Calculated properties

The Mg–Y complex (Mg_Al–Y_Al) in alpha-Al2O3 (in its lowest form at each charge) was studied in DD-r²SCAN (remark: the supercell may bias an open shell's anisotropy; not checked against measurements), where its slope of the formation energy with tensile biaxial strain in the (001) plane (charge +1, Fermi level at the valence band top) equals -556 meV/%, its slope of the formation energy with tensile strain under uniaxial stress along [100] (charge +1, Fermi level at the valence band top, minimum over orientations) equals -247 meV/% and its slope of the formation energy with tensile strain under uniaxial stress along [100] (charge +1, Fermi level at the valence band top, maximum over orientations) equals -158 meV/%.